Calculated properties

With HSE06 with spin-orbit coupling, we obtain for La2Bi3Te3I9 (Cm) an offset of the smallest direct gap above the band gap from the HSE06 hybrid functional with spin-orbit interaction of 0.08 eV.